First-principles data

## Pna21 CdP2(100) on P-4m2 AlInP2(112) [zincblende (110)]
r²SCAN+rVV10 results
interface separation energy: 1.03 J/m²
shortest nearest-neighbor distance across the interface: 2.50 Å
dipole potential step across the interface: -0.67 eV

## a-Al2Hf2O7 gate dielectric on 4H-SiC
dielectric-dependent PBE0 results
remark: a learned potential made the glass
theoretical electronic band gap of the insulating layer: 6.642 eV

## Cu3TaSe4(110) deposited on GeSe(001)
r²SCAN+rVV10 results
interface separation energy: 0.50 J/m²
shortest nearest-neighbor distance across the interface: 2.29 Å
dipole potential step across the interface: 0.54 eV

## B6As(01-12) grown on CoAsS(120)
r²SCAN+rVV10 with HSE06 band edges results
Ev(B6As) - Ev(CoAsS): -0.96 eV
Ec(B6As) - Ec(CoAsS): 0.65 eV